Hf₄Ni₁₅Al (P4/mmm) by r2SCAN => enthalpy of formation -0.47 eV per atom
C₁₂H₁₅NO₅S (P2₁) by HSE06 => calculated direct band gap 5.44 eV, calculated E_g (with SOC) 5.44 eV